{"compound": "gaseous IrHF", "system": "name: fluorohydridoiridium", "method": "B2GP-PLYP-D3(BJ)//ωB97X-D3(BJ)", "remark": "not checked against measurements; a ground state's spin is unsure; not a one-electron transition, so may not be a spectrum's first strong band", "vertical electron affinity [eV]": 1.63}
{"compound": "silicon (Si)", "space_group": "No. 227", "system": "Pd interstitial at the (111) intrinsic stacking fault, q = 0", "method": "PBEsol on rescaled r2SCAN geometries (VASP)", "remark": "not checked against measurements", "segregation energy (on the lowest site in the fault, negative if bound) [eV]": -0.024}